DFT results

Compound & Symmetry & Functional & Electron work function [eV] \\
\hline
γ-Nb4N3 (100) surface & - & PBE & 3.18 \\
BaTh4IrPt4 (010) surface & Cmcm & r2SCAN+rVV10 & 2.36 \\
La2AlSi2 (010) surface & Cmcm & r2SCAN & 2.36 \\
LaNi4Pb (110) surface & F-43m & r2SCAN+rVV10 & 3.92 \\